At the r²SCAN+rVV10//rev-vdW-DF2 level, the reaction MoF6* + Zn* → MoF5* + ZnF* on the Mo(110) surface (remark: this method puts whole depositions too far uphill; an adsorbed state has a lower form, perhaps behind a barrier) shows a reaction energy relative to isolated adsorbed species, without coadsorbate interactions of -1.55 eV. According to r²SCAN+rVV10, the reaction SbH* → Sb* + H* (decomposition of an adsorbed fragment; the group's H moves to a surface Si atom that is two bonds from its site) bridging the two atoms of one dimer (Si and Si) on Si(001)-(2×1), bare except at the reaction site (periodic surface cell, 2.36 nm²) (remark: not checked against measurements) has an energy change of the reaction of -0.47 eV. According to ωB97M-V//r²SCAN+rVV10, the reaction C4H7O2* + H* → C3H8 + CO2* at a full inhibitor layer of butanoic acid (bound by nPrCOOH + OH* → C4H7O2* + H2O; 3.4 per nm²) on amorphous SiO2 with 4.1 OH/nm² (simulation cell cross-section 1.45 nm²) (remark: r2SCAN+rVV10 missed its lab check on layers' densities and losses; one patch of a glass that a learned potential made; the gaseous product is hardly bound there; the slab has a lower form) has a reaction energy to the adsorbed products of 2.73 eV. According to optB88-vdW//rev-vdW-DF2, Ru(cyclo-C(CHCH3)CHCHCHCHCH)(CH2CHCHCH2)* → Ru(CH2CHCHCH2)* + cyclo-C(CHCH3)CHCHCHCHCH* on Ru(0001) (remark: this method puts whole depositions too far uphill) has a reaction energy relative to isolated adsorbed species, without coadsorbate interactions of -0.39 eV. According to optB88-vdW//rev-vdW-DF2, the surface reaction CCCCC_ads → CCCC_ads + C_ads at the Al/Ni-terminated (110) surface of NiAl (remark: not checked against measurements) has a reaction energy relative to isolated adsorbed species, without coadsorbate interactions of 0.36 eV.